Computed values

- magnesium oxide (space group Fm-3m, no. 225), H_i–H_i center, charge +1, spin 1/2, about D2h symmetry, nucleus: Mg with 6 O at 2.03 to 2.14 Å, 2.03 Å from the atom with the most spin, mean of 4 alike: hybrid DFT (HSE06) (remark: this charge is never the stable one; the isotropic part lacks core polarization) smallest-magnitude principal value of the ²⁵Mg hyperfine tensor -1.85 MHz, ²⁵Mg principal hyperfine coupling constant of intermediate magnitude -1.90 MHz, largest-magnitude ²⁵Mg A-tensor eigenvalue -2.96 MHz